Computed values

| Crystal | System | Method | Shortest bond from adsorbate Cl to surface Si [Å] |
|---|---|---|---|
| atomic Cl adsorbed on Si-terminated PtSi(011) (axes b < a < c) precovered with 10.1 Si per nm² | 1.58 nm² cell | rev-vdW-DF2 | 2.10 |
| atomic Cl on mixed-terminated (Ni/Si) NiSi(111) precovered with 2.6 PF3 species per nm² | 1.16 nm² cell | rev-vdW-DF2 | 2.12 |